{"formula": "tetragonal Ga2Te5", "sg": "I4/m", "xc": "GGA-PBEsol", "atomic volume [A^3/atom]": 30.1}
{"formula": "rhombohedral KHI2", "sg": "R-3m", "xc": "HSE", "calculated band-gap energy [eV]": 4.75}
{"formula": "tetragonal CClN", "sg": "I4mm", "case": "at 1.5 GPa", "xc": "r2SCAN+rVV10", "calculated minimum direct band gap [eV]": 5.266}
{"formula": "Ta2NbB6", "sg": "R-3m", "xc": "GGA-PBEsol", "atomic volume [A^3/atom]": 9.1}
{"formula": "hexagonal Ti6RuTeSe", "sg": "P-62c", "xc": "PET-OMat-S (machine-learned potential)", "atomic volume [A^3/atom]": 17.1}
{"formula": "Ru4Ir5", "sg": "I4/mmm", "xc": "DFT-LDA", "remark": "doubtful: it includes the strain energy of another functional's geometry", "formation enthalpy [eV per atom]": -0.02}
{"formula": "tetragonal TaNbAu6Zn4", "sg": "P4/mmm", "xc": "r²SCAN", "DOS near EF (about ±0.4 eV) [states/eV per atom]": 0.385}
{"formula": "rhombohedral Ba2RuAu", "sg": "R3m", "xc": "PET-OMat-S (machine-learned potential)", "softest optical mode frequency at q = 0 (negative if unstable) [cm^-1]": 50.76}
{"formula": "tetragonal CaPdCl4", "sg": "I4/mcm", "xc": "AM05", "harmonic average of the effective mass of holes over crystal directions [m_e]": 1.981}
{"formula": "Zr2InC MAX phase", "sg": "P63/mmc", "xc": "SG4", "calculated band-gap energy [eV]": 0.00}
{"formula": "monoclinic IrRh5Al8", "sg": "P2/m", "case": "-1.5% biaxial strain in the (001) plane", "xc": "GGA-PBEsol", "atomic volume [A^3/atom]": 14.4}
{"formula": "tetragonal YScIn2N4", "sg": "I-4m2", "xc": "PET-MAD-S 1.6 (machine-learned potential)", "softest optical mode frequency at q = 0 (negative if unstable) [cm^-1]": 136.3}
{"formula": "HfV2Ta6C6", "sg": "Immm", "xc": "r²SCAN", "unit cell dimension a [angstrom]": 4.432, "b-axis length [angstrom]": 9.162, "length of lattice vector c [angstrom]": 9.304, "density ρ [g/cc]": 12.64, "mean nearest-neighbor separation [angstrom]": 2.108, "d_min(Hf–first shell) [angstrom]": 2.210}
{"formula": "tetragonal ZrPd5In", "sg": "P4/mmm", "xc": "MACE-MPA-0 (machine-learned potential)", "atomic volume [A^3/atom]": 18.0}
{"formula": "tetragonal Sr3Ga", "sg": "P4/mmm", "xc": "HSE", "bulk modulus K [GPa]": 17}
{"formula": "orthorhombic Nb3W2Mo3", "sg": "Immm", "case": "-2% biaxial strain in the (001) plane", "xc": "HSE", "atomic volume [A^3/atom]": 15.9}
{"formula": "hexagonal ZrTaCrC", "sg": "P-6m2", "xc": "TPSS", "DOS near EF (about ±0.2 eV) [states/eV per atom]": 1.126, "spin polarisation in the vicinity of the Fermi level [%]": -4.20, "maximum local spin moment [μB]": 1.104}
{"formula": "tetragonal Li2TlGaSe4", "sg": "I-42m", "xc": "HSE", "calculated band-gap energy [eV]": 1.59}
{"formula": "trigonal Ba3As2S8", "sg": "P-3m1", "case": "-1.5% biaxial strain in the (0001) plane", "xc": "HSE", "calculated band-gap energy [eV]": 2.22}
{"formula": "Sc2Ti2O7", "sg": "Fd-3m", "xc": "BLYP", "remark": "doubtful: it includes the strain energy of another functional's geometry", "formation enthalpy [eV per atom]": -3.40}
{"formula": "tetragonal Co2PdGeSi2", "sg": "P4/mmm", "xc": "MACE-MPA-0 (machine-learned potential)", "remark": "doubtful: it relaxed to a cell whose proportions differ from the given one's by over 8%", "atomic volume [A^3/atom]": 12.2}
{"formula": "monoclinic CdIn2SnAs3P", "sg": "Cm", "case": "Cm order with 50% unlike pairs", "xc": "SOGGA11", "remark": "doubtful: it includes the strain energy of another functional's geometry", "formation enthalpy [eV per atom]": -0.11}
{"formula": "orthorhombic SrSn2Se3", "sg": "Immm", "case": "-1.2% uniaxial strain along [010]", "xc": "HSE", "unit cell dimension a [angstrom]": 4.335, "b-axis length [angstrom]": 6.028, "length of lattice vector c [angstrom]": 13.04, "density ρ [g/cc]": 5.479, "mean nearest-neighbor separation [angstrom]": 3.015, "d_min(Se–first shell) [angstrom]": 3.014}
{"formula": "rhombohedral V3Cr3RhGa", "sg": "R3", "xc": "PET-OMat-S (machine-learned potential)", "formation enthalpy [eV per atom]": -0.15}